DFT results

Calculations on the silver gold telluride Ag3AuTe2 (I4132) with r2SCAN meta-GGA yield a shortest Au–Te bond length of 2.64 angstrom and a shortest Ag–Te bond length of 2.96 angstrom.